DFT results

Task: estimate the r2SCAN with HSE06 band edges result for N replacing O (N$_{\mathrm{O}}$) in Li$_{2}$O$_{2}$ (dilithium peroxide) in C2/m.
Answer: emission FWHM at 300 K for hole capture in charge state -1 0.89 eV

Q: What does DFT-HSE06 give for a (110)-oriented surface of Fe$_{8}$Ba$_{6}$S$_{15}$ in I4/m (Ba$_{2}$S-terminated, with S beneath, from the bulk band edges)?
A: The conduction band minimum below the vacuum level is 2.14 eV.

Q: What does DFT-HSE06 give for a (100)-oriented surface of CsOH·3H$_{2}$O in P2$_{1}$/c (terminated by half a layer of H, with half a layer of O, half a layer of H and 2 H beneath, from the bulk band edges)?
A: The conduction band minimum below the vacuum level is 1.10 eV.

Q: What does DFT-r2SCAN give for a (110)-oriented surface of double perovskite barium indium niobate (terminated by 2 O, with Ba$_{2}$InNbO$_{2}$ beneath)?
A: The occupied surface-state energy referenced to the valence band top is 0.44 eV, the surface LUMO depth below the bulk conduction band minimum is 1.53 eV and the half the trace of the surface stress tensor (tensile positive) is -0.1 N/m.

Q: What does DFT-r2SCAN give for a (103)-oriented surface of Rh$_{2}$YSi$_{2}$ in I4/mmm (Rh-terminated, with Si beneath)?
A: The half the trace of the surface stress tensor (tensile positive) is 0.2 N/m.

Task: estimate the DFT-r2SCAN result for a (001)-oriented surface of Mo$_{6}$W$_{3}$NbTa$_{2}$ in Immm (TaWMo$_{2}$-terminated, with NbWMo$_{2}$ beneath).
Answer: surface formation energy 3.15 J/m2

Task: estimate the DFT-HSE06 result for C replacing O (C$_{\mathrm{O}}$) in PbUO$_{8}$Se$_{2}$ in Pmc2$_{1}$ (Wyck. 4c, x/a = 0.35, y/b = 0.35, z/c = 0.61) (remark: further charges may be stable).
Answer: (4+/+) level relative to the valence band maximum 1.47 eV, (4+/+) level's depth below the conduction band minimum 2.08 eV, (+/0) level relative to the valence band maximum 1.50 eV and (+/0) level's depth below the conduction band minimum 2.05 eV

Task: estimate the PBE0 result for a defect pair of Mg replacing Zr and Si replacing Zr (Mg$_{\mathrm{Zr}}$–Si$_{\mathrm{Zr}}$) in monoclinic zirconium oxide (remark: the host may rearrange around Mg_Zr–Si_Zr(0)).
Answer: E$_{bind}$ (Mg$_{\mathrm{Zr}}$[0] + Si$_{\mathrm{Zr}}$[0] → (Mg$_{\mathrm{Zr}}$–Si$_{\mathrm{Zr}}$)[0], positive if bound) 1.03 eV

Task: estimate the DFT-r2SCAN result for the (110) surface plane of Tb4FeGa12 in Im-3m (top layer 2 Ga, then 2 Ga and Tb2FeGa2).
Answer: work function 4.02 eV

Q: What does DFT-r2SCAN give for a defect pair of Al replacing Ge and a vacant O site (Al$_{\mathrm{Ge}}$–Va$_{\mathrm{O}}$) in rutile germanium oxide?
A: The metastable (+/0) level relative to the valence band maximum is 2.08 eV and the metastable (0/−) level relative to the valence band maximum is 1.82 eV.

Task: estimate the PBE0 result for a defect pair of Ca replacing Ga and N replacing O (Ca$_{\mathrm{Ga}}$–N$_{\mathrm{O}}$) in monoclinic gallia.
Answer: (−/2−) level relative to the valence band maximum 3.34 eV

Q: What does DFT-HSE06 give for a vacant Zr site (Va$_{\mathrm{Zr}}$) in Zr$_{3}$N$_{4}$ (trizirconium tetranitride) in Pnma (Wyck. 4c, x/a = 0.23, y/b = 0.25, z/c = 0.85)?
A: The (2+/4−) level relative to the valence band maximum is 0.80 eV and the (2+/4−) level's depth below the conduction band minimum is 1.19 eV.

Q: What does DFT-r2SCAN give for dilute N replacing O (N$_{\mathrm{O}}$) in Ti$_{7}$Ga$_{2}$O$_{6}$ in C2/m?
A: The solution energy at the solubility limit is 0.51 eV and the change in volume on solute incorporation is 1.0 Å³ per solute atom.

Task: estimate the DFT-HSE06 result for a vacant Sc site (Va$_{\mathrm{Sc}}$) in Sc$_{6}$TeO$_{12}$ in R$\bar{3}$ (remark: further charges may be stable).
Answer: (0/−) level relative to the valence band maximum 1.94 eV, (0/−) level's depth below the conduction band minimum 3.46 eV, (−/3−) level relative to the valence band maximum 1.97 eV and (−/3−) level's depth below the conduction band minimum 3.44 eV

Task: estimate the r2SCAN with HSE06 band edges result for In on Si's site in SiB3 in Imma (site 8h at 0 0.15 0.0).
Answer: (+/0) level relative to the valence band maximum 0.79 eV, (+/0) level's depth below the conduction band minimum 1.39 eV, (0/−) level relative to the valence band maximum 1.49 eV and (0/−) level's depth below the conduction band minimum 0.69 eV

Task: estimate the DFT-HSE06 result for a (103)-oriented surface of Cu$_{3}$Sr$_{2}$O$_{4}$Cl$_{2}$ in I4/mmm (terminated by half a layer of Cu, with O$_{2}$Cl beneath, from the bulk band edges).
Answer: conduction band minimum below the vacuum level 2.94 eV